{"formula": "In4As3S", "sg": "I-42m", "xc": "r2SCAN+rVV10", "formation energy [eV per atom]": -0.34}